1. monoclinic HfO2 [P21/c], Se_O defect, 3-fold Hf-coordinated O site, mean distance 2.08 Å, total magnetic moment 0 μB for q = +2 and 1 μB for q = +1: DD-r2SCAN + one-dimensional multiphonon theory with HSE06 coupling (remark: it has rearranged away from the named sites; a lower electronic state was found; one charge is never the lowest (negative U); the host also self-traps holes; depends on where the coupling is taken; such values missed their lab check badly, and real capture can be far faster) direct multiphonon capture cross-section at 300 K (hole capture at charge +1) 2.6e-19 cm²
2. β-Si3N4, P_Si defect, μ_tot(q = -2) = 1 μB, μ_tot(q = -3) = 0 μB: r2SCAN + one-dimensional multiphonon theory with HSE06 coupling (remark: it has rearranged away from the named sites; one charge is never the lowest (negative U); the repulsion is overstated; such values missed their lab check badly, and real capture can be far faster) direct multiphonon capture cross-section at 300 K (electron capture at charge -2) 1.2e-20 cm²
3. wurtzite GaN [P63mc], Mn_Ga-V_Ga complex, μ_tot(q = 0) = 5 μB, μ_tot(q = -1) = 4 μB: r2SCAN + one-dimensional multiphonon theory with HSE06 coupling (remark: the spin is unsure; a lower electronic state was found; from an extrapolated curve; such values missed their lab check badly, and real capture can be far faster) direct multiphonon capture cross-section at 300 K (electron capture at charge 0) 6.8e-24 cm²
4. 4H-SiC [P63mc], interstitial Ir, net spin 0 μB at charge +3 and 1 μB at charge +2: DD-r2SCAN + one-dimensional multiphonon theory with HSE06 coupling (remark: one charge is never the lowest (negative U); the repulsion is overstated; such values missed their lab check badly, and real capture can be far faster) direct multiphonon capture cross-section at 300 K (hole capture at charge +2) 7.5e-23 cm²